Calculated properties

r2SCAN+rVV10 run on perovskite-phase KNbO3, coherent (110) film, -2% biaxial strain, orthorhombic Amm2 (remark: not checked against measurements) finished: strain energy relative to the stress-free cell = 40.7 meV per formula unit, mean in-plane stress (positive if tensile) = -5.8 GPa